- Si: the Si(001) surface with 2 P, 1 Si and 1 H added, structure 83387a: PBEsol E − E_initial -2.81 eV